1. Au₃Ba₂ (R-3m): BEEF-vdW theoretical VBM–CBM gap 0.00 eV